First-principles data

zinc- and tantalum-codoped wurtzite GaN, with 8.33% and 4.17% of cation sites occupied, respectively, unstressed, disorder represented by a single Ga42Zn4Ta2N48 quasirandom cell | HSE06 on r2SCAN+rVV10 geometries (remark: this method missed its lab check) | calculated VBM–CBM gap (counting any defect levels): 2.98 eV
wurtzite GaN with B on 16.7% of the cation sites, (0001) film at -1% biaxial strain, one quasi-random Ga40B8N48 cell, lowest unconstrained path found for polarization reversal in 48 formula units | HSE06 on r2SCAN+rVV10 geometries | calculated VBM–CBM gap (at the transition state): 3.70 eV
Lu-doped rocksalt AlN with 8.33% of the cation sites substituted, unstressed, disorder represented by a single Al44Lu4N48 quasirandom cell | HSE06 on r2SCAN+rVV10 geometries (remark: this method missed its lab check) | calculated VBM–CBM gap (counting any defect levels): 4.35 eV
tetragonal (P42/nmc) ZrO2 with La on 6.25% of the cation sites and Ta on 6.25% of the cation sites, stress-free, one quasi-random Zr28La2Ta2O64 cell | r2SCAN (remark: not checked against measurements) | calculated VBM–CBM gap (counting any defect levels): 4.39 eV
polar o-HfO2 with 6.25% of the cations replaced by Mg and 3.12% of the O sites left vacant as compensation, (111) film, +2% epitaxial strain, one Hf30Mg2O62 SQS supercell | HSE06 on r2SCAN+rVV10 geometries (remark: not checked against measurements) | calculated VBM–CBM gap (counting any defect levels): 5.53 eV
polar orthorhombic (Pca21) HfO2 with Ba on 6.25% of the cation sites and compensating vacancies on 3.12% of the O sites, stress-free, one quasi-random Hf30Ba2O62 cell | HSE06 (remark: not checked against measurements) | calculated VBM–CBM gap (counting any defect levels): 5.46 eV
perovskite phase of SrHfO3, P21/c film in (111) orientation, strained -2% along both in-plane directions | HSE06 on r2SCAN+rVV10 geometries (remark: not checked against measurements) | calculated VBM–CBM gap: 5.86 eV
La-doped m-ZrO2 (P21/c), 6.25 cat% La, with 1.56% compensating O vacancies, ε_xx = ε_yy = -3% referred to the polar phase's (001) plane, this phase's own lowest-energy orientation, one SQS realization, Zr30La2O63 | LDA (remark: not checked against measurements) | calculated VBM–CBM gap (counting any defect levels): 3.50 eV
t-phase HfO2 (space group P42/nmc) with 3.12 cation% Sn, unstressed, disorder represented by a single Hf31SnO64 quasirandom cell | r2SCAN+rVV10 (remark: not checked against measurements) | calculated VBM–CBM gap (counting any defect levels): 4.87 eV
(100)-oriented 180° domain boundary in polar orthorhombic HfO2, space group Pca2_1, unflipped tetragonal pattern, in-register polar layers, under -1.5% (a) and 0% (b) strain orthogonal to the polar axis | HSE06 on r2SCAN+rVV10 geometries (remark: not checked against measurements) | calculated VBM–CBM gap (of a single domain, on the supercell's k-mesh): 6.11 eV | calculated VBM–CBM gap (with the walls, on the supercell's k-mesh): 5.92 eV | valence band maximum relative to that of a single domain: 0.07 eV | conduction band minimum relative to that of a single domain: -0.11 eV
NaCl-type GaN with 25% Zn and 25% Hf substitution on the cation sublattice, unstressed, disorder represented by a single Ga24Zn12Hf12N48 quasirandom cell | HSE06 on r2SCAN+rVV10 geometries (remark: this method missed its lab check) | calculated VBM–CBM gap (counting any defect levels): 2.76 eV
O-deficient, N-doped monoclinic HfO2 (P21/c), 6.25% of anion sites holding N and 3.12% of O sites empty for charge neutrality, σ = 0, Hf32O58N4 supercell | LDA (remark: not checked against measurements) | calculated VBM–CBM gap (counting any defect levels): 3.20 eV
(La, Sc) co-doped Ruddlesden-Popper Sr3Ti2O7 (2 La on Sr sites and 2 Sc on Ti sites per 2 formula units), most stable configuration found, cell and ions fully relaxed, P-1 symmetry | DD-PBE0 on r2SCAN+rVV10 geometries (remark: not checked against measurements) | calculated VBM–CBM gap: 4.88 eV
Dy-doped m-Hf0.5Zr0.5O2 (P21/c), 12.5 cat% Dy, with 3.12% compensating O vacancies, unstressed, disorder represented by a single Hf14Zr14Dy4O62 quasirandom cell | HSE06 on r2SCAN+rVV10 geometries (remark: not checked against measurements; 4f levels left out) | calculated VBM–CBM gap (counting any defect levels): 5.17 eV
a 5-layer stack of MoS2 in AbA CaC AbA CaC AbA stacking, sites lettered from the bottom, anions in capitals | rev-vdW-DF2 (remark: not checked against measurements) | calculated VBM–CBM gap: 0.95 eV
polar orthorhombic (Pca21) ZrO2 with Mg on 3.12% of the cation sites and compensating vacancies on 1.56% of the O sites, clamped to the polar phase's (001) plane at 0% biaxial strain, in its own lowest orientation, one quasi-random Zr31MgO63 cell | HSE06 on r2SCAN+rVV10 geometries (remark: not checked against measurements) | calculated VBM–CBM gap (counting any defect levels): 5.14 eV